First-principles data

crystal, space group, system, theory, remark, result
alpha-quartz SiO₂, #154, "complex of a Mg-for-Si substitution and a C-for-O substitution, lowest-energy configuration for each charge state", DD-r²SCAN, depends on the cell's size; the supercell may bias an open shell's anisotropy; not checked against measurements, "lowest eigenvalue of the elastic dipole tensor in charge state +1, with the Fermi level at the VBM (positive for lattice expansion) -22.8 eV; intermediate principal value of the force dipole tensor (elastic dipole, positive for dilation of the crystal) in the +1 charge state, EF at the valence band top -14.0 eV; largest principal elastic dipole component, q = +1, Fermi level referenced to and set at the VBM (positive sign for lattice dilation) 13.7 eV"
hexagonal GaN, -, "complex of a Mg-for-Ga substitution and a Ca-for-Ga substitution, lowest-energy configuration for each charge state", DD-r²SCAN, not checked against measurements, "lowest eigenvalue of the elastic dipole tensor in charge state -1, with the Fermi level at the VBM (positive for lattice expansion) 15.2 eV; intermediate principal value of the force dipole tensor (elastic dipole, positive for dilation of the crystal) in the -1 charge state, EF at the valence band top 19.4 eV; largest principal elastic dipole component, q = -1, Fermi level referenced to and set at the VBM (positive sign for lattice dilation) 19.7 eV"
BN, #216, "complex of a Si-for-B substitution and a Mg-for-B substitution, lowest-energy configuration for each charge state", HSE06, not checked against measurements, "lowest eigenvalue of the elastic dipole tensor in charge state 0 (positive for lattice expansion) 38.1 eV; P2 (q = 0), elastic dipole tensor eigenvalue with P1 ≤ P2 ≤ P3 (positive for expansion) 42.4 eV; largest principal value of the elastic dipole tensor in charge state 0 (positive for lattice expansion) 44.7 eV"
C, #227, "complex of O on a lattice site and Be on a lattice site, lowest-energy configuration for each charge state", HSE06, -, "lowest eigenvalue of the elastic dipole tensor in charge state -2, with the Fermi level at the VBM (positive for lattice expansion) 6.1 eV; intermediate principal value of the force dipole tensor (elastic dipole, positive for dilation of the crystal) in the -2 charge state, EF at the valence band top 8.2 eV; largest principal elastic dipole component, q = -2, Fermi level referenced to and set at the VBM (positive sign for lattice dilation) 39.7 eV"
sphalerite ZnSe, -, "Zn vacancy, lowest-energy configuration for each charge state", DD-r²SCAN, not checked against measurements, "lowest eigenvalue of the elastic dipole tensor in charge state 0 (positive for lattice expansion) -4.3 eV; P2 (q = 0), elastic dipole tensor eigenvalue with P1 ≤ P2 ≤ P3 (positive for expansion) 1.3 eV; largest principal value of the elastic dipole tensor in charge state 0 (positive for lattice expansion) 3.4 eV"
zincblende SiC, -, "complex of the Si vacancy and an O-for-C substitution, lowest-energy configuration for each charge state", DD-r²SCAN, the spin is unsure; not checked against measurements, "lowest eigenvalue of the elastic dipole tensor in charge state 0 (positive for lattice expansion) -5.4 eV; P2 (q = 0), elastic dipole tensor eigenvalue with P1 ≤ P2 ≤ P3 (positive for expansion) -5.4 eV; largest principal value of the elastic dipole tensor in charge state 0 (positive for lattice expansion) 5.4 eV"
CuAu-I ordered InGaAs2, P-4m2, "S on As's site next to interstitial H, an ordered alloy, in its lowest form at each charge", r2SCAN, the pair may not be bound; not checked against measurements, "lowest eigenvalue of the elastic dipole tensor in charge state +2, with the Fermi level at the VBM (positive for lattice expansion) 1.4 eV; intermediate principal value of the force dipole tensor (elastic dipole, positive for dilation of the crystal) in the +2 charge state, EF at the valence band top 5.6 eV; largest principal elastic dipole component, q = +2, Fermi level referenced to and set at the VBM (positive sign for lattice dilation) 10.7 eV"
hafnon (HfSiO₄), -, "complex of an Y-for-Hf substitution and a La-for-Hf substitution, lowest-energy configuration for each charge state", HSEsol, the supercell may bias an open shell's anisotropy; not checked against measurements, "lowest eigenvalue of the elastic dipole tensor in charge state 0 (positive for lattice expansion) 35.7 eV; P2 (q = 0), elastic dipole tensor eigenvalue with P1 ≤ P2 ≤ P3 (positive for expansion) 37.7 eV; largest principal value of the elastic dipole tensor in charge state 0 (positive for lattice expansion) 48.2 eV"
HfZrO4, Pc, "Ga on Hf's site next to Ta on Hf's site, an ordered alloy, in its lowest form at each charge", DD-r²SCAN, not checked against measurements, "lowest eigenvalue of the elastic dipole tensor in charge state 0 (positive for lattice expansion) -10.3 eV; P2 (q = 0), elastic dipole tensor eigenvalue with P1 ≤ P2 ≤ P3 (positive for expansion) -9.1 eV; largest principal value of the elastic dipole tensor in charge state 0 (positive for lattice expansion) -0.4 eV"
beta-Ga₂O₃, -, "complex of a Ga self-interstitial and a Zn-for-Ga substitution, lowest-energy configuration for each charge state", DD-r²SCAN, not checked against measurements, "lowest eigenvalue of the elastic dipole tensor in charge state +2, with the Fermi level at the VBM (positive for lattice expansion) 9.4 eV; intermediate principal value of the force dipole tensor (elastic dipole, positive for dilation of the crystal) in the +2 charge state, EF at the valence band top 18.3 eV; largest principal elastic dipole component, q = +2, Fermi level referenced to and set at the VBM (positive sign for lattice dilation) 25.4 eV"
beta-Si₃N₄, -, "complex of an O-for-N substitution and an Al-for-Si substitution, lowest-energy configuration for each charge state", DD-r²SCAN, not checked against measurements, "lowest eigenvalue of the elastic dipole tensor in charge state 0 (positive for lattice expansion) 1.8 eV; P2 (q = 0), elastic dipole tensor eigenvalue with P1 ≤ P2 ≤ P3 (positive for expansion) 4.8 eV; largest principal value of the elastic dipole tensor in charge state 0 (positive for lattice expansion) 6.5 eV"
C-type Y₂O₃, -, "Ni at an interstitial site, in the energetically most favorable arrangement on its migration route", r2SCAN, the supercell may bias an open shell's anisotropy; not checked against measurements, "lowest eigenvalue of the elastic dipole tensor in charge state +2, with the Fermi level at the VBM (positive for lattice expansion) 2.8 eV; intermediate principal value of the force dipole tensor (elastic dipole, positive for dilation of the crystal) in the +2 charge state, EF at the valence band top 2.8 eV; largest principal elastic dipole component, q = +2, Fermi level referenced to and set at the VBM (positive sign for lattice dilation) 9.7 eV"
zinc-blende SiGe, F-43m, "Ni on Si's site, an ordered alloy, in its lowest form at each charge", HSE06, not checked against measurements, "lowest eigenvalue of the elastic dipole tensor in charge state +1, with the Fermi level at the VBM (positive for lattice expansion) -4.6 eV; intermediate principal value of the force dipole tensor (elastic dipole, positive for dilation of the crystal) in the +1 charge state, EF at the valence band top -4.6 eV; largest principal elastic dipole component, q = +1, Fermi level referenced to and set at the VBM (positive sign for lattice dilation) 2.4 eV"
monoclinic HfO2, P21/c, "Sr on Hf's site next to interstitial Cu, in its lowest form at each charge", DD-r²SCAN, not checked against measurements, "lowest eigenvalue of the elastic dipole tensor in charge state +1, with the Fermi level at the VBM (positive for lattice expansion) 19.2 eV; intermediate principal value of the force dipole tensor (elastic dipole, positive for dilation of the crystal) in the +1 charge state, EF at the valence band top 24.6 eV; largest principal elastic dipole component, q = +1, Fermi level referenced to and set at the VBM (positive sign for lattice dilation) 35.2 eV"
corundum (Al₂O₃), -, "complex of a Hf-for-Al substitution and a Hf-for-Al substitution, lowest-energy configuration for each charge state", DD-r²SCAN, the supercell may bias an open shell's anisotropy; not checked against measurements, "lowest eigenvalue of the elastic dipole tensor in charge state -1, with the Fermi level at the VBM (positive for lattice expansion) 32.2 eV; intermediate principal value of the force dipole tensor (elastic dipole, positive for dilation of the crystal) in the -1 charge state, EF at the valence band top 43.3 eV; largest principal elastic dipole component, q = -1, Fermi level referenced to and set at the VBM (positive sign for lattice dilation) 56.2 eV"
rocksalt MgO, -, "complex of a N-for-O substitution and an Al-for-Mg substitution, lowest-energy configuration for each charge state", DD-r²SCAN, not checked against measurements, "lowest eigenvalue of the elastic dipole tensor in charge state 0 (positive for lattice expansion) -1.4 eV; P2 (q = 0), elastic dipole tensor eigenvalue with P1 ≤ P2 ≤ P3 (positive for expansion) -0.8 eV; largest principal value of the elastic dipole tensor in charge state 0 (positive for lattice expansion) -0.8 eV"